DFT results

Cr3Si [Fm-3m] by PBEsol → C12 199.6 GPa, C44 139.1 GPa, largest single-site spin moment (m_max) 0.647 Bohr magnetons, polycrystalline Poisson's ratio ν (Hill average) 0.325, polycrystalline P-wave velocity 7.240 km s⁻¹, transverse elastic wave velocity in the polycrystal 3.689 km s⁻¹; vs experimental value: Cr3Si (Pm-3n): Poisson's ratio = 0.286
MnFe2Pt [R-3m] by PBEsol (remark: not the ground state) → C12 160.2 GPa, C13 87.91 GPa, C33 290.0 GPa, C44 65.78 GPa, largest single-site spin moment (m_max) 2.825 Bohr magnetons, polycrystalline Poisson's ratio ν (Hill average) 0.324
FeAu2Cu [P4/mmm] by PBEsol → C12 153.5 GPa, C13 162.7 GPa, C33 190.7 GPa, C44 85.53 GPa, largest single-site spin moment (m_max) 2.898 Bohr magnetons, polycrystalline Poisson's ratio ν (Hill average) 0.387
Ta-W-Co compound Ta₂WCo [Fm3̄m] by PBEsol → C12 175.4 GPa, C44 100.6 GPa, largest single-site spin moment (m_max) 0.944 Bohr magnetons, polycrystalline Poisson's ratio ν (Hill average) 0.318, polycrystalline P-wave velocity 4.770 km s⁻¹, transverse elastic wave velocity in the polycrystal 2.462 km s⁻¹
Fe2PtPd [P4/mmm] by PBEsol → C12 179.1 GPa, C13 170.4 GPa, C33 318.0 GPa, C44 127.3 GPa, largest single-site spin moment (m_max) 2.925 Bohr magnetons, polycrystalline Poisson's ratio ν (Hill average) 0.300
MoFeCoSi (molybdenum iron cobalt silicide) [F4̄3m] by PBEsol → C12 227.0 GPa, C44 109.1 GPa, largest single-site spin moment (m_max) 1.199 Bohr magnetons, polycrystalline Poisson's ratio ν (Hill average) 0.362, polycrystalline P-wave velocity 6.578 km s⁻¹, transverse elastic wave velocity in the polycrystal 3.056 km s⁻¹
W-Mn-Pt compound WMn₂Pt [P4/mmm] by PBEsol → C12 228.6 GPa, C13 220.8 GPa, C33 408.5 GPa, C44 219.9 GPa, largest single-site spin moment (m_max) 1.143 Bohr magnetons, polycrystalline Poisson's ratio ν (Hill average) 0.269
Zr-Fe-Au compound ZrFe₄Au [F4̄3m] by PBEsol (remark: doubtful: two programs disagree under PBEsol) → C12 129.8 GPa, polycrystalline Poisson's ratio ν (Hill average) 0.273, polycrystalline P-wave velocity 5.361 km s⁻¹
FeGaPb [F-43m] by PBEsol (remark: not the ground state) → C12 49.44 GPa, C44 23.72 GPa, largest single-site spin moment (m_max) 1.871 Bohr magnetons, polycrystalline Poisson's ratio ν (Hill average) 0.331, polycrystalline P-wave velocity 3.349 km s⁻¹, transverse elastic wave velocity in the polycrystal 1.682 km s⁻¹
Fe-In compound Fe₃In [Pm3̄m] by PBEsol → C12 153.4 GPa, C44 120.7 GPa, largest single-site spin moment (m_max) 2.412 Bohr magnetons, polycrystalline Poisson's ratio ν (Hill average) 0.328, polycrystalline P-wave velocity 5.412 km s⁻¹, transverse elastic wave velocity in the polycrystal 2.740 km s⁻¹
Fe-Pd compound FePd [I4₁/amd] by PBEsol → C12 190.1 GPa, C13 156.1 GPa, C33 256.6 GPa, C44 93.84 GPa, largest single-site spin moment (m_max) 2.949 Bohr magnetons, polycrystalline Poisson's ratio ν (Hill average) 0.346; vs experimental value: FePd (CuAu type, P4/mmm): ordered moment = 2.9 μB (for Fe, ordered state)
Mo-Fe-Rh compound MoFe₂Rh [I4/mmm] by r²SCAN (remark: doubtful) → C12 201.5 GPa, C13 175.3 GPa, C33 237.8 GPa, C44 106.3 GPa, largest single-site spin moment (m_max) 2.683 Bohr magnetons, polycrystalline Poisson's ratio ν (Hill average) 0.358